Calculated properties

Q: What does HSE06 hybrid DFT give for a (100)-oriented surface of V2MoB4 (Immm) (slab thickness = 7.5 Å) (remark: doubtful: it includes the strain energy of another functional's geometry)?
A: The surface energy is 3.73 J/m².

Task: estimate the r2SCAN meta-GGA result for substitutional Zn on the B site (site 1 of 2) in Cd2B2O5 (cadmium pyroborate) (No. 2) (1 out of 8).
Answer: net spin moment of the cell 1 μB and largest spin moment on one atom 0.189 μB

Task: estimate the HSE06 hybrid DFT result for a (110)-oriented surface of RhNiCuZn (F-43m) (slab thickness = 8.2 Å).
Answer: density of states within about 0.2 eV of the Fermi level 0.210 states/eV per atom, spin polarisation near the Fermi level -14.67 % and largest spin moment on one atom 1.049 μB

Q: What does DFT (PBEsol) give for a (100)-oriented surface of orthorhombic CrB (slab thickness = 7.2 Å)?
A: The spin polarisation near the Fermi level is -7.49 % and the largest spin moment on one atom is 0.741 μB.

Task: estimate the r2SCAN meta-GGA result for a neutral La-on-Zn antisite (La(Zn)) (14-fold site) in La4PtZn3 (P4/mmm) (32 atoms per supercell).
Answer: mean outward shift of the defect site's first shell of neighbours 0.054 Å and largest shift of a host atom 0.593 Å

Q: What does HSE06 hybrid DFT give for a Cs-for-Rb substitution (Cs(Rb)) in Rb2CoS2 (Ibam) (1-in-12 replacement) (remark: not the ground state)?
A: The lattice constant a is 7.045 Å, the lattice constant b is 13.25 Å, the lattice constant c is 6.311 Å, the mean distance from the doped site to its 10 nearest neighbours is 3.608 Å and the change in volume per atom is 1.000 %.

Task: estimate the DFT (PBEsol) result for a (100)-oriented surface of Mn2Fe3Ni2 (C2/m) (slab thickness = 4.9 Å) (remark: not the ground state).
Answer: theoretical band gap 0.00 eV

Q: What does r2SCAN meta-GGA give for a (110)-oriented surface of SrFe2ZrO6 (Pmn2_1) (slab thickness = 8.8 Å) (remark: not the ground state; doubtful: it includes the strain energy of another functional's geometry)?
A: The surface energy is 1.42 J/m².

Q: What does rev-vdW-DF2 give for ZrAl3 (C2/m)?
A: The density of states within about 0.4 eV of the Fermi level is 0.260 states/eV per atom.

Q: What does DFT (PBEsol) give for a Mn-for-Fe substitution (Mn(Fe)) in Sr3Fe3Si2SbO14 (P321) (1-in-6 replacement) (remark: not the ground state; doubtful)?
A: The theoretical widest gap near the Fermi level is 0.666 eV.

Task: estimate the DFT (PBEsol) result for O substituting for C (site 4 of 5) in Ta5TiC5Si (Cm) (20% O).
Answer: density of states within about 0.4 eV of the Fermi level 0.363 states/eV per atom

Q: What does vdW-DF2 give for V2OH2F2 (C2/c)?
A: The net magnetic moment is 0.57 μB per atom.

Task: estimate the DFT (PBEsol) result for TiCoSi (Pnma).
Answer: formation energy -0.89 eV per atom

Q: What does r2SCAN meta-GGA give for a N-for-O substitution (N(O)) (site 1 of 4) in K3V5O14 (P31m) (1-in-28 replacement)?
A: The lattice constant a is 8.658 Å, the lattice constant c is 5.078 Å, the mean distance from the doped site to its nearest neighbour is 1.719 Å and the change in volume per atom is 0.589 %.

Q: What does r²SCAN+rVV10 give for a neutral Sn-on-Te antisite (Sn(Te)) (site 1 of 2) in La6Sn2Te3S (P-1) (36-atom simulation cell, with respect to the elemental phases) (remark: doubtful: it includes the strain energy of another functional's geometry)?
A: The formation energy is 1.95 eV.

Task: estimate the DFT (PBEsol) result for a Rh-for-In substitution (Rh(In)) in chalcopyrite AgInS2 (I-42d) (1-in-8 replacement).
Answer: substitution energy 2.20 eV